Simulation summary

At the r2SCAN+rVV10 level, amorphous (ZnO)0.706(SnO2)0.225(Ga2O3)0.07 (remark: a learned potential made the glass) shows a density (d) of 5.849 g cm⁻³, an E of 110 GPa, a mean number of nearest neighbours around a cation of 4.65, a bond length (mean) of 2.001 Å and an energy of formation from the elements of -1.68 eV/atom.
According to r2SCAN+rVV10, amorphous Ga30Ge8As14Se48 (remark: a learned potential made the glass) has a density (d) of 4.790 g cm⁻³, an E of 37.1 GPa, an average number of nearest neighbors per atom of 3.18, a bond length (mean) of 2.460 Å and an energy of formation from the elements of -0.402 eV/atom.
According to r2SCAN+rVV10, amorphous Si90B10 oxynitride with 25% N (remark: a learned potential made the glass) has a density (d) of 2.353 g cm⁻³, an E of 95.7 GPa, a mean number of nearest neighbours around a cation of 3.86, a bond length (mean) of 1.639 Å and an energy of formation from the elements of -2.35 eV/atom.
According to r2SCAN+rVV10, amorphous (SnO2)0.49(ZnO)0.406(In2O3)0.042(GeO2)0.062 (remark: a learned potential made the glass) has a density (d) of 6.194 g cm⁻³, an E of 108 GPa, a mean number of nearest neighbours around a cation of 5.22, a bond length (mean) of 2.040 Å and an energy of formation from the elements of -1.71 eV/atom.
At the r2SCAN+rVV10 level, amorphous Si25Te75 (remark: a learned potential made the glass) shows a density (d) of 4.727 g cm⁻³, an E of 17.0 GPa, an average number of nearest neighbors per atom of 2.54, a bond length (mean) of 2.595 Å and an energy of formation from the elements of 0.0399 eV/atom.
According to r2SCAN+rVV10, amorphous Hf0.79La0.21O1.703N0.128 (remark: a learned potential made the glass) has a density (d) of 8.576 g cm⁻³, an E of 130 GPa, a mean number of nearest neighbours around a cation of 6.33, a bond length (mean) of 2.197 Å and an energy of formation from the elements of -3.60 eV/atom.
At the r2SCAN+rVV10 level, amorphous Sb40Se32S28 (remark: a learned potential made the glass) shows a density (d) of 4.724 g cm⁻³, an E of 18.8 GPa, an average number of nearest neighbors per atom of 2.51, a bond length (mean) of 2.574 Å and an energy of formation from the elements of -0.210 eV/atom.
At the r²SCAN level, amorphous Fe76B16Zr8 (remark: a learned potential made the glass) shows a density (d) of 7.294 g cm⁻³, an average number of nearest neighbors per atom of 12.1, a bond length (mean) of 2.545 Å and an energy of formation from the elements of 0.0300 eV/atom.